First-principles data

Formula; Space group; System; Method; Remark; Result; experiment
(001)-oriented CuGa2AsS2 surface; #119; -; r²SCAN; -; r²SCAN adsorption energy E_ads of molecularly adsorbed CH4 -0.07 eV; -
(110)-oriented Pt3Ge2 surface; #63; -; BEEF-vdW, on RPBE's structures; -; "ΔE_ads of O* (DFT, BEEF-vdW) 0.54 eV; ΔE_CO* (BEEF-vdW) -0.75 eV; ΔE_O* − ΔE_CO* (BEEF-vdW) 1.28 eV"; -
Ca4Se3; #166; -; optB86b-vdW; -; mean atomic volume 28.3 Å³/atom; -
(01-12)-oriented Fe3Ge2 surface; #166; -; r²SCAN; -; work function Φ 4.61 eV; -
HgCdTe2; #115; -; r2SCANh; -; mean atomic volume 35.1 Å³/atom; -
LiNiVO4; #74; -; HSE06; -; "theoretical direct band gap 4.31 eV; crystallographic density Dx 4.37 g/cm3; decomposition energy (negative if stable) 3 meV atom⁻¹"; LiNiVO4 (spinel, Fd-3m): density = 4.328 g/cm³ (X-ray density)
CaAlO(BO3); Ccc2; -; HSE06; -; formation energy -3.02 eV atom⁻¹; -
Tb2FeRuSi2; #115; -; r2SCAN+rVV10; 4f moments left out; magnetic moment 0.02 μ_B/atom; -
Zr4NbNi4P4; #87; -; r²SCAN; +3.18 eV on another face; r2SCAN-calculated ΔΔE_ads(C − O) 4.57 eV; -
CuTaO3; #12; -; derived from a search for surface states (r2SCAN); may differ on a face or cut of like energy; semi-local surface gap normalised to the bulk value, Eg,surf/Eg,bulk 50 %; -
Mg4Pt2AlSi; P-6m2; -; r2SCAN+rVV10; -; "crystallographic density Dx 6.57 g/cm3; decomposition energy (negative if stable) -12 meV atom⁻¹; cohesive energy 4.21 eV atom⁻¹; DOS at EF 0.15 per eV per atom"; -
ZnC2O4; P21/c; -; r²SCAN; -; "⟨γ⟩_Wulff 0.32 J m-2; area fraction of the dominant facet family in the Wulff shape 43 %; flatness of the Wulff construction 1.03; elongation of the equilibrium crystal habit 4.08; equilibrium crystal shape (ECS) sphericity Ψ 0.73; E_f of a 5 nm nanoparticle -1.302 eV atom⁻¹"; -
HfZr4N; C2/c; (100) surface; the study of a molecule's splitting in DFT (r2SCAN, on a path from the gas that only a learned potential relaxed); on (100); kinetic barrier to dissociative adsorption of H2 gas with the r2SCAN meta-GGA 0 eV; -
Rb6Si10O23; Amm2; -; r2SCAN+rVV10; -; "shear elastic modulus 32 GPa; elastic modulus (E) 77 GPa"; -
CaRh3Si2; Imma; -; r²SCAN; -; magnetic moment 0.00 μ_B/atom; -
ThWSi2; Pnma; (110) surface; LDA; -; work function Φ 3.99 eV; -
InGa2AlO6; #8; -; r²SCAN; -; "interband spacing to the next-higher band at the electron band edge 3.41 eV; minimum energy spacing between the highest and second-highest valence bands near the band edge 0.18 eV; minimum eigenvalue of the hole effective-mass tensor 3.35 m0; maximum eigenvalue of the hole effective-mass tensor 3.42 m0; energy separation between the VBM and the opposite-spin valence band edge 0.00 eV; splitting between the top two valence bands at the VBM 0.35 eV"; -
Ti2Fe3Ir; #194; -; r²SCAN; -; "maximum local magnetic moment 2.57 μ_B; saturation magnetization 0.75 T; modulus of the electron spin polarization P(EF) 35 %"; -
Mg2CdZn2S5; #119; -; HSE06; -; theoretical band gap 3.43 eV; -
MgZn2Se3; #9; -; DD-RSH-CAM with spin-orbit coupling; -; offset of the lowest direct gap above the band gap calculated with DD-RSH-CAM 0.00 eV; -
(112)-oriented Rh2HfSn surface; #139; -; r²SCAN; -; work function Φ 4.15 eV; -
Th2Au3; #127; -; r²SCAN; -; "crystallographic density Dx 14.19 g/cm3; decomposition energy (negative if stable) 62 meV atom⁻¹; cohesive energy 5.08 eV atom⁻¹; DOS at EF 0.81 per eV per atom"; -
AsSe2; #12; -; HSE06; -; "theoretical direct band gap 1.15 eV; theoretical Eg^SOC 1.06 eV"; -
NaCuTe; #194; -; HSE06; -; theoretical band gap 1.60 eV; -
Y3ZnGa2; #63; -; r²SCAN; -; "shear elastic modulus 30 GPa; elastic modulus (E) 78 GPa"; -
BiAuCl6; P-1; neutral Cl vacancy; r2SCAN+rVV10; -; vacancy-induced change in total magnetic moment 1 μ_B; -
Er4Sb3Se; #139; -; r2SCAN+rVV10; -; formation energy -1.53 eV atom⁻¹; -
Mn3As; #63; -; r²SCAN; -; "crystallographic density Dx 7.03 g/cm3; decomposition energy (negative if stable) 156 meV atom⁻¹; cohesive energy 3.26 eV atom⁻¹; DOS at EF 0.53 per eV per atom"; -
VMnSb2; #164; -; r²SCAN; -; B0 73 GPa; -
Mn2TiS6; #164; -; r2SCAN+rVV10; -; formation energy -1.04 eV atom⁻¹; -
(11-2)-oriented TiTaMo surface; #12; -; r2SCAN+rVV10; -; γ_surf 2.83 J m-2; -
TiVC; #122; point defect He_i; r²SCAN; -; "binding energy of a single interstitial He atom -2.80 eV; partial atomic volume of a single added He atom 4.0 Å^3; change in total magnetic moment of the cell on adding one He atom 0.55 μ_B"; -